First-principles data

ZnGaAsS (space group R3m, No. 160), As vacancy by DD-RSH-CAM (remark: further charges may be stable) → transition level above valence band (+3/+1) 0.17 eV, transition level below conduction band (+3/+1) 2.02 eV, transition level above valence band (+1/0) 1.02 eV, transition level below conduction band (+1/0) 1.17 eV, transition level above valence band (0/-1) 1.08 eV, transition level below conduction band (0/-1) 1.11 eV
MgHg2Se3 (space group Imm2, No. 44), Mg vacancy, in the growth environment that most promotes this defect by r2SCAN+rVV10 with HSE06 band edges (remark: further charges may be stable) → formation energy with Fermi level in mid gap 1.52 eV